First-principles data

Ag₃PO₄ (trisilver phosphate) in P4̄3n, +2.25% (001) biaxial strain by BEEF-vdW => median energy of the optical transitions 6.878 eV, energy relative to the unstrained cell 3.156 meV/atom, mean in-plane stress, positive in tension 1.662 GPa
PbBi₂S₄ in R3̄m by rev-vdW-DF2 => hole mass (harmonic mean over directions) 0.447 m_e
Ta₂Ir₅Rh in Amm2 by optB88-vdW => density of states within about 0.2 eV of the Fermi level 0.413 states/eV per atom
Ta₄IrRhCo₂ in Amm2 by GGA-PBEsol => density 15.85 g/cm³, mean distance to the nearest neighbour 2.640 Å, lattice constant a 4.410 Å, lattice constant b 2.825 Å, lattice constant c 19.13 Å, mean distance from the Ta site to its first shell of neighbours 2.811 Å